SbSe₂(0 0 1) surface (space group C2/m), top layer Se, then Sb, from the bulk band edges; HSE; ionization energy: 5.1 eV
Bi₃Mn₂O₁₄Sb₃(011̄2) surface (space group R3̄m), top layer half a plane of Bi₂Sb₂, then O, from the bulk band edges; HSE; ionization energy: 4.7 eV